First-principles data

According to r2SCAN meta-GGA, LaYZr$_2$O$_7$ in Imma has a mean distance from Y to its 8 nearest neighbours of 2.478 Å. According to DFT (PBE), LaYTa$_2$O$_8$ in P2 has a mean distance from Y to its 8 nearest neighbours of 2.433 Å and a mean distance from La to its 8 nearest neighbours of 2.501 Å.